First-principles data

amorphous In-Ga-Zn oxide (In:Ga:Zn = 10:1:1), O atom (bonded to 2 In, 1 Ga and 1 Zn; 3.67 Å from the defect) at interstitial H (charge +1; as a hydroxyl; nearest metals Zn at 2.2 Å, In at 2.6 Å, In at 2.7 Å, In at 2.8 Å and In at 2.9 Å) by r2SCAN (remark: such values missed their lab check; a learned potential made the glass) => ¹⁷O quadrupole coupling constant (C_Q) -2.80 MHz, EFG asymmetry parameter η 0.32
clean TiN(100), reaction [C5H7O2]* + Hf(NMe2)4 → NMe2* + [C5H7O2]Hf(NMe2)3* (Hf(NMe2)4 = tetrakis(dimethylamido)hafnium) at a full inhibitor layer of acetylacetone (enol) (bound by Hacac → C5H7O2* + ½ H2; 3.4 per nm²), less one molecule per cell,, 1.78 nm² of surface per supercell by rev-vdW-DF2//r2SCAN+rVV10 (remark: not checked against measurements; other bonds change too) => ΔE_rxn (separated reactants → adsorbed products) 0.16 eV
low-cristobalite SiO2 (101) facet terminated by single silanols at 4.9/nm², F atom (in F5W; bonded to W; accepting an H bond from O; one of 5 alike) of the adsorbed product of the step O-H* + WF6 → O-WF5* + HF, coverage = 0.61/nm2 by HSE06 ΔSCF on r2SCAN+rVV10 geometries (remark: not checked against measurements; the product may have lower forms; less sure, as electrons probably drifted into a level that the hole pulls down) => F 1s binding energy shift relative to F bonded to W in gas-phase WF6 -1.26 eV
5-layer stack of WS2 in AbA BcB CaC AcA BaB stacking, stacking listed bottom to top, anions in uppercase by LDA (remark: not checked against measurements) => VBM relative to the vacuum level above -5.229 eV, E_CBM − E_vac (top side) -4.288 eV
Si-terminated HfSi(210) slab with HfBr adsorbed (bulk axes b < c < a) by rev-vdW-DF2 => net adsorbate charge (Bader partitioning of the electron density) 0.27 e, work function change upon adsorption at one adsorbate per 1.07 nm² -0.30 eV, maximum harmonic vibrational wavenumber of the adsorbate 198 cm-1
intermediate in the aqueous cleavage of the Ga-O bond of Ga(OH)2(H2O)-OSn(OH)3 (a cluster model of an oxide of In, Ga, Zn or Sn, such as IGZO or ITO) by H3PO4, 3 further explicit waters, etchant at 1 mol/L, a path on which the metal first binds the new group; at this point: with the bond whole and a new group other than water on the metal by B3LYP-D4/C-PCM => Ga–O_LG distance (LG: leaving group) 1.934 Å
gas-phase reaction MoCl5 + Si(OH)(OSiH3)3 → Mo(OH)Cl4 + SiCl(OSiH3)3, second reactant: a molecular model of a lone silanol; surface modeled: silica by ωB97X-D3(BJ) => reaction entropy ΔSr (298 K, 1 bar) 10.0 J/(mol K), reaction zero-point energy change ΔE_ZPE -2.3 kJ mol⁻¹
CH3C(CH)CH adsorbed on the Al/Ni-terminated NiAl(110) surface by rev-vdW-DF2 => net adsorbate charge (Bader partitioning of the electron density) -1.62 e, work function change upon adsorption at one adsorbate per 0.94 nm² -0.55 eV, maximum harmonic vibrational wavenumber of the adsorbate 3016 cm-1
the gas-phase oxidative addition Ru(CO)4 + CH3OH → RuH(CH3O)(CO)4 by CCSD(T)//ωB97X-D3(BJ) (remark: the same calculation in ωB97M-V missed its lab check on activation energies; its basis overbinds saddles with such heavy atoms, so the barrier is probably too low) => enthalpy of activation at 298 K (singlet pathway, from separated reactants) 64.0 kJ mol⁻¹
an isolated pair of neutral V and I atoms, lowest electronic state found, classical scattering by the repulsive part of the potential, I striking V at rest, by laboratory energy by scalar-relativistic r2SCAN (remark: not checked against measurements) => nuclear stopping power per unit atomic number density at 349 eV 678 eV Å², nuclear stopping power per unit atomic number density at 1047 eV 1240 eV Å², nuclear stopping power per unit atomic number density at 3491 eV 2120 eV Å², nuclear stopping power per unit atomic number density at 10474 eV 3290 eV Å²
4H polytype of SiC (P6₃mc) with nitrogen substituted for 6.25% of its carbon atoms (3.0×10²¹ dopants per cm³), neutral dopant in a periodic supercell, quasi-cubic site with 4 Si neighbors, undoped r2SCAN lattice parameters, 3m site symmetry, without SOC by HSE06 on r2SCAN geometries (remark: this method missed its lab check; another form is close in energy, and other methods may prefer it) => calculated energy gap change of the dopant-free host with an equal number of excess electrons in a homogeneous neutralizing background -0.092 eV, optical effective mass of the undoped host with the same number of electrons added in a jellium background 0.482 m_e, unscreened Drude plasma energy with the dopants replaced by jellium at the same free-electron density 2.94 eV
the gas-phase dissociative ionization e⁻ + V(O)Me3 → VMe3⁺ (rearranged) + O + 2 e⁻ by r2SCAN-D4//ωB97X-D3(BJ) (remark: not checked against measurements) => thermochemical onset at 0 K 13.86 eV